[r²SCAN] N3 Ti2 V1 (001) surface (I4/mmm), thickness t = 12.5 Å: D(E) averaged from about 0.2 eV below to about 0.2 eV above EF = 0.511 states/eV per atom
[AM05] Co1 Fe4 (001) surface (I4/mmm), thickness t = 21.4 Å: D(E) averaged from about 0.2 eV below to about 0.2 eV above EF = 0.875 states/eV per atom, electron spin polarization in an energy window around EF = -38.44 %, largest atomic spin magnetic moment = 3.070 μB
[PBEsol+SOC] fluorite-type PtAl2 (111) surface, thickness t = 3.4 Å: D(E) averaged from about 0.2 eV below to about 0.2 eV above EF = 0.541 states/eV per atom
[r²SCAN] CaMnSn (P4/nmm) (remark: not the ground state): D(E) averaged from about 0.2 eV below to about 0.2 eV above EF = 0.590 states/eV per atom, electron spin polarization in an energy window around EF = -35.83 %, largest atomic spin magnetic moment = 3.950 μB
[PBEsol] ZrWN2 (P-6m2), (11-20) surface, 3.6 Å film: D(E) averaged from about 0.2 eV below to about 0.2 eV above EF = 0.531 states/eV per atom
[optB88-vdW] Nb1 S8 Ta3 (P-3m1), 2D sheet, layer number N = 1 (remark: doubtful): D(E) averaged from about 0.2 eV below to about 0.2 eV above EF = 0.491 states/eV per atom
[LDA (VWN)] NbSTe (R3m): D(E) averaged from about 0.2 eV below to about 0.2 eV above EF = 1.050 states/eV per atom, mean Fermi speed = 2.106 10⁵ m/s
[LDA] monoclinic MoTe2, 2D sheet, layer number N = 1: D(E) averaged from about 0.2 eV below to about 0.2 eV above EF = 0.267 states/eV per atom
[PBEsol] ZrS (P63/mmc), (10-10) surface, 8.7 Å film: D(E) averaged from about 0.2 eV below to about 0.2 eV above EF = 0.885 states/eV per atom
[PW91] Ag3 Au1 (P6_3/mmc): D(E) averaged from about 0.2 eV below to about 0.2 eV above EF = 0.284 states/eV per atom
[PBE] N2 Nb1 V1 (11-20) surface (P3m1), thickness t = 7.8 Å: D(E) averaged from about 0.2 eV below to about 0.2 eV above EF = 0.555 states/eV per atom
[PBEsol] CrB, (001) film, about 9 Å thick, with W for the outermost Cr: D(E) averaged from about 0.2 eV below to about 0.2 eV above EF = 0.755 states/eV per atom
[PBEsol] hcp Cd (0001) surface (P6_3/mmc), thickness t = 13.2 Å: D(E) averaged from about 0.2 eV below to about 0.2 eV above EF = 0.216 states/eV per atom
[WC] Ni (Fm-3m), (111) surface, 4.0 Å film: D(E) averaged from about 0.2 eV below to about 0.2 eV above EF = 1.841 states/eV per atom, electron spin polarization in an energy window around EF = -80.50 %, largest atomic spin magnetic moment = 0.751 μB
[LDA] gamma-TiAl (110) surface (P4/mmm), thickness t = 10.0 Å: D(E) averaged from about 0.2 eV below to about 0.2 eV above EF = 0.917 states/eV per atom
[vdW-DF-C09] IrNiSi2 (Pmn21): D(E) averaged from about 0.2 eV below to about 0.2 eV above EF = 0.181 states/eV per atom